{"compound": "Ge dangling bond (back-bonds to two Ge and one Si) near the interface of SiO2 on strain-relaxed Si0.25Ge0.75(001)", "system": "0.5 Å into the Si0.25Ge0.75 from interface 2", "method": "TASK", "remark": "one site in one model; the same calculation in HSE06 failed its lab check on Si and SiC", "0/-1 trap level above the Si0.25Ge0.75 valence band edge [eV]": 0.22}